DFT results

Within r²SCAN+rVV10, tricarbonyl(2,3-dimethylbutadiene)ruthenium adsorbed on clean NiSi(010) facet (space group No. 62 in the Pnma setting, shortest lattice vector b) (surface cell area 1.13 nm²) (remark: a lower, reacted state exists; includes a rearrangement of the surface; the slab has a lower form) is found to have a shortest distance from the molecule's C to the surface's Si of 1.81 Å, a shortest distance from the molecule's O to the surface's Si of 1.74 Å, a shortest distance from the molecule's C to the surface's Ni of 1.83 Å, an elongation of the molecule's most stretched C-O bond on adsorption of 18 % and a net Bader charge of the adsorbed molecule of -2.26 e.
Tricarbonyl(trimethylenemethane)ruthenium adsorbed on a full inhibitor layer of bis(dimethylamino)dimethylsilane (bound by SiMe2(NMe2)2 → SiC4H12N* + C2H6N*; 1.3 per nm²) on bare TiSi2 (C54) (001) (surface cell area 1.57 nm²) was studied in r²SCAN+rVV10 (remark: the adsorbed molecule has taken so much charge that it has all but reacted; the slab has a lower form), where its shortest distance from the molecule's C to the surface's Si equals 1.94 Å, its height of the precursor's Ru above the undisturbed layer's top heavy atom equals -1.0 Å and its net Bader charge of the adsorbed molecule equals -4.12 e.